Computed values

When chalcopyrite zinc germanium phosphide (carriers: holes) is calculated with PBEsol, with HSE06's band energies, the mobility of holes along the most favourable axis, computed using full matrix elements is 550 cm²/Vs, the μ_h ⊥ c (tetragonal, trigonal or hexagonal) is 440 cm²/Vs, the hole mobility μ_h along the tetragonal, trigonal or hexagonal c axis is 550 cm²/Vs, the hole mobility weighted by the density-of-states effective mass to the power 3/2 is 160 cm²/Vs, the hole momentum relaxation time is 120 fs and the abs(S) at n_h = 10¹⁸ cm⁻³ (same model) is 370 μV/K. When Sr₂SiSe₂S₂ [Ama2] is calculated with PBEsol, with HSE06's band energies, the mobility of holes along the most favourable axis, computed using full matrix elements is 11 cm²/Vs, the abs(S) at n_h = 10¹⁸ cm⁻³ (same model) is 500 μV/K, the density of states effective mass m*_d of holes from HSE06 bands is 1.29 m0, the weighted electron mobility μ(m*_DOS/m_e)^(3/2) is 15 cm²/Vs, the hole mobility weighted by the density-of-states effective mass to the power 3/2 is 14 cm²/Vs and the ambipolar carrier mobility is 13.6 cm²/Vs.